PET-OMAD-S (machine-learned potential) run on Ru4GeSi3 in R3, (0001) plane strained biaxially by -2% (remark: without LO-TO splitting) finished: top zone-centre optical mode = 445 1/cm
HSE06@PBE run on Ta3SbO10 in Pmm2 finished: calculated lowest direct bandgap = 3.473 eV
PBEsol run on scandium indium nitride (Sc5InN6) in C2/m, (100) plane strained biaxially by -0.5% finished: calculated lowest direct bandgap = 1.139 eV
PBE run on CuZnS2 in P-4m2, +1% biaxial strain in the (110) plane finished: atomic volume = 19.1 Å^3/atom
rSCAN run on HgZnSb in P4/nmm, on the lattice of NaZnSb finished: calculated band gap = 0.00 eV
MACE-MPA-0 (machine-learned potential) run on calcium zirconium titanium oxide (Ca3ZrTi2O9) in P4/mmm finished: atomic volume = 12.7 Å^3/atom
PBEsol run on Li2TaNbO6 in C2/m finished: atomic volume = 11.9 Å^3/atom
PBE+U run on CrSrSbO4 in Pnma finished: calculated lowest unoccupied minus highest occupied band energy on the Brillouin-zone sampling grid (can exceed the band gap, 0 if smaller than 0.1 eV) = 1.66 eV
PBE+D4 run on Ga3InSe2S2 in P3m1, (0001) plane strained biaxially by -0.75% finished: calculated lowest direct bandgap = 1.102 eV
PBEsol run on B3 AlP finished: bulk modulus = 87 GPa [observed: bulk modulus = 95 GPa]
PBE run on magnesium cadmium telluride (MgCdTe2) in I-42d finished: static relative permittivity = 9.8
PBEsol+D3(BJ) run on wurtz-stannite GaCd2AgS4 finished: calculated lowest direct bandgap = 0.990 eV [observed: optical gap = 2.15 eV (orthorhombic, 300 K)]
GFN1-xTB (tight binding) run on indium gallium aluminum phosphide (InGaAlP3) in P3m1 finished: atomic volume = 23.2 Å^3/atom
r²SCAN run on Cd2AsCl in R-3m, at 6 GPa finished: calculated band gap = 0.00 eV
HSE06@PBE run on GaLiAsCl in I212121, (010) plane strained biaxially by -1% finished: calculated lowest direct bandgap = 1.890 eV
PBE run on Ru-Al-Co compound RuAl2Co in Fm-3m finished: mean magnitude of the group velocity on the Fermi surface = 4.710 10⁵ m/s